DFT results

compound  system  method  remark  result
orthorhombic YF3 (010)/rhombohedral GeTe (11-20) interface  -  r2SCAN+rVV10  -  work of separation W_sep 0.23 J/m²; minimum interfacial distance 2.95 Å; interfacial dipole energy 0.05 eV
P4/mmm Ba2Nb5O9(001) on Pm-3m NdB6(111)  -  r2SCAN+rVV10  -  work of separation W_sep 1.01 J/m²; minimum interfacial distance 2.37 Å; Φ(Ba2Nb5O9) − Φ(NdB6) -0.96 eV
a-Si0.6Tb0.4O1.8–1L WS2 interface  -  r2SCAN with hybrid band edges  a learned potential made the glass; this method failed its lab check; 4f levels left out  electron tunneling barrier 2.504 eV; hole tunneling barrier 2.789 eV
B_Si substitutional impurity at the CoSi2(111)∥Si(111) interface, type-A orientation  impurity sheet density 1.95×10¹⁴ cm⁻²  HSE06  another sort of site lies lower; a nearly equal site gives another shift; the Fermi level reaches a band edge; a lone dopant may differ; an idealized interface; the same calculation in r2SCAN failed its lab check  electron injection barrier at the contact 1.12 eV; Schottky barrier height for holes 0.04 eV
AlAs (110) contacted by TiSi  -  r2SCAN with HSE06 band edges  this method failed a lab check: a barrier's change between two contacts on one III–V crystal; this method failed a lab check: a barrier's change between two nitrides or other such compounds on Si or Ge  Schottky barrier Φn 0.65 eV; Schottky barrier Φp 1.34 eV
rhombohedral PtCoO2 (01-12) contact on tetragonal NbBO4 (100)  -  r2SCAN+rVV10 with HSE06 band edges  this method failed a lab check: a barrier's change between two metals on one substrate  Schottky barrier Φn 0.82 eV; Schottky barrier Φp 3.49 eV
rhombohedral PdCoO2 (01-12) contact on cubic InAs (110)  -  r2SCAN+rVV10 with HSE06 band edges  this method failed a lab check: a barrier's change between two metals on one substrate  Schottky barrier Φn 0.04 eV; Schottky barrier Φp 0.25 eV
tetragonal Ag2BaGeS4 (110)/cubic Ar (110) interface  -  r2SCAN+rVV10  -  work of separation W_sep 0.16 J/m²; minimum interfacial distance 3.22 Å; interfacial dipole energy 0.46 eV